Crystal  Space group  System  Theory  Result
Al3CuSc2  R-3m, no. 166  -  r²SCAN  room-temperature resistivity 15.7 uOhm cm
CdSTeZn  R3m, no. 160  -  r²SCAN  crystal density 5.21 g cm⁻³; E_hull (compound itself excluded from the hull) 196 meV/atom; E_coh 2.51 eV/atom
Hg3Te4Zn  I-42m, no. 121  -  r²SCAN+rVV10  bulk modulus 45 GPa
FeAsTe  P21/c  -  r²SCAN  lattice contribution to the thermal conductivity along a at 300 K (Boltzmann transport, r2SCAN functional) 17.24 W m-1 K-1; BTE-calculated b-direction phonon thermal conductivity κ_ph at 300 K in r2SCAN 18.22 W m-1 K-1; phonon thermal conductivity along the c axis at 300 K from r2SCAN Boltzmann transport calculations 19.09 W m-1 K-1; phonon mean free path at 50% cumulative lattice thermal conductivity at 300 K (BTE, r2SCAN) 94.2 nm; κ_L (avg., isotopically pure, 300 K, r2SCAN-BTE) 18.37 W m-1 K-1; four-phonon (4ph) share of scattering among the phonons responsible for heat transport at 300 K from the Peierls–Boltzmann equation in r2SCAN 2.0 %
MgO5Zr2  Cmcm, no. 63  -  HSE  calculated minimum direct band gap 6.23 eV; calculated E_g (with SOC) 6.10 eV; crystal density 4.44 g cm⁻³; E_hull (compound itself excluded from the hull) 32 meV/atom
NiAs-type MgTe  P63/mmc  (20-23) surface  r²SCAN  γ_surf 0.43 J/m2
Li4Ni3Ti3Sb2O16  C2/m  -  r²SCAN+U  maximum local magnetic moment 1.69 μ_B; net magnetization 0.00 T; energy gain of the FM state over the most stable alternative spin configuration -4 meV per magnetic atom
KO8ScW2  C2/m, no. 12  -  HSE  calculated energy gap 4.80 eV
BiLa3Se6  Cmc21, no. 36  -  r²SCAN, for one domain at 0 K  unsigned longitudinal piezoelectric modulus d in the c direction 13.4 pC/N
Cs2Se5  P212121, no. 19  -  r²SCAN+rVV10  maximum M_2 (longitudinal acoustic mode) 869.84 10⁻¹⁵ s³/kg; maximum Brillouin figure of merit n⁷p²/(ρv) 3868 10⁻⁹ m² s/kg; pressure dependence of the mean index of refraction d⟨n⟩/dP 136.44 10⁻³ per GPa
DyAuIn2  I4/mmm  -  r²SCAN  volume 22.8 Å³ per atom
Cr8Rh  I4/mmm, no. 139  (001) slab  r²SCAN  electron work function 3.94 eV